We ran revPBE+D3(BJ) on a substitutional arsenic impurity at the carbon site in Pb2CSe2 (I-4m2, no. 119) (on 1 of 5 sublattice sites) (remark: doubtful: it includes the strain energy of another functional's geometry) and found that its substitution energy is -2.34 eV.
When the (11-20) facet of LiNa2SbO4 (P-6m2, no. 187) (film 5.4 angstroms in thickness) is calculated with PBE+D3(BJ) (remark: doubtful: it includes the strain energy of another functional's geometry), the surface energy is 0.56 J/m2.
We ran PBEsol on a neutral Mg-on-Si antisite in chalcopyrite MgSiN2 (I-42d) (32-atom cell) and found that its net spin moment of the cell is 2 μB and its largest spin moment on one atom is 0.231 μB.
When VAlTi8C3N3 (P3m1, no. 156) is calculated with PET-OMAD-S (machine-learned potential), the volume is 11.3 Å³/atom.
We ran r²SCAN+D3(BJ)-ATM on BiMg2Sb3O12 (Cmm2, no. 35) and found that its calculated widest gap near the Fermi level is 1.211 eV and its calculated gap between filled and empty levels is 1.211 eV.
We ran PET-MAD-S 1.6+D3(BJ) (machine-learned potential) on a sheet of Sn2S3Se (Pmc21) (2 layers) and found that its cleavage energy is 0.31 J/m2.
When YP (yttrium phosphide) (I4/mmm, no. 139) is calculated with PBEsol, the density of states within about 0.4 eV of the Fermi level is 0.131 states/eV per atom, the Drude plasma energy (mean over directions) is 2.509 eV, the Drude plasma energy (in the basal plane) is 2.514 eV, the Drude plasma energy (along c) is 2.499 eV, the resistivity times mean free path, ρλ (mean over directions) is 55.27 10⁻¹⁶ Ω m² and the resistivity times mean free path, ρλ (in the basal plane) is 55.28 10⁻¹⁶ Ω m².
When a neutral vacant molybdenum site (next to 4 S and 2 Se) in Mo2S3Se (Pm, no. 6) (36-atom supercell, referenced to the pure elements) is calculated with r²SCAN+D3(BJ)-ATM, the formation energy is 6.99 eV.